First-principles data

Q: What does BLYP give for substitutional bismuth on the antimony site in Sc₂AsSb [P6₃/mmc, no. 194] (1 of 8 replaced) (remark: doubtful)?
A: The density of states within about 0.4 eV of the Fermi level is 0.271 states/eV per atom.

Q: What does AM05 give for V₂Hf₂C₃ [C2/m, no. 12]?
A: The density of states within about 0.4 eV of the Fermi level is 0.421 states/eV per atom.

Q: What does OFR2 give for gamma-titanium aluminide [P4/mmm, no. 123]?
A: The density of states within about 0.4 eV of the Fermi level is 0.843 states/eV per atom.

Q: What does vdW-DF-C09 give for substitutional sulfur on the oxygen site (6-fold site) in Ta₂PbBaO₆ [Cmmm, no. 65] (1 of 18 replaced)?
A: The density of states within about 0.4 eV of the Fermi level is 0.311 states/eV per atom.

Task: estimate the DFT (LDA) result for substitutional copper on the silver site in AgAu₃ [Cmmm, no. 65] (1 of 8 replaced).
Answer: density of states within about 0.4 eV of the Fermi level 0.269 states/eV per atom

Task: estimate the DFT-HSE06 result for a neutral Ag-on-Pt antisite (next to 5 Ag and 7 Pt) in Pt7Ag5 [P2/m] (24-atom cell).
Answer: density of states within about 0.4 eV of the Fermi level 0.518 states/eV per atom

Q: What does DFT-HSE06 give for substitutional gold on the chromium site in MoSi2-type AlCr₂ (1 of 18 replaced)?
A: The density of states within about 0.4 eV of the Fermi level is 0.414 states/eV per atom.

Q: What does DFT-r2SCAN give for a neutral lanthanum antisite on the copper site in Cu₂PdLa₅ [Fmmm, no. 69] (supercell of 32 atoms)?
A: The density of states within about 0.4 eV of the Fermi level is 1.079 states/eV per atom.

Q: What does HSE03 give for CoRhP [P4/nmm, no. 129]?
A: The density of states within about 0.4 eV of the Fermi level is 0.591 states/eV per atom.

Task: estimate the DFT-r2SCAN result for a neutral hafnium vacancy (site 4 of 4) in NbHf₄CN₄ [R3m, no. 160] (supercell of 30 atoms).
Answer: density of states within about 0.4 eV of the Fermi level 0.262 states/eV per atom

Q: What does DFT-r2SCAN give for a neutral Ca-on-Ag antisite (9-fold site) in Ca5Ag3 [Fmmm] (32-atom cell)?
A: The density of states within about 0.4 eV of the Fermi level is 0.713 states/eV per atom.

Task: estimate the DFT-r2SCAN result for a neutral iron antisite on the aluminum site in iron monoaluminide (FeAl) [Imma, no. 74] (supercell of 36 atoms).
Answer: density of states within about 0.4 eV of the Fermi level 0.599 states/eV per atom, spin polarisation near the Fermi level -49.65 %, net spin moment of the cell 41.06 μB and largest spin moment on one atom 2.695 μB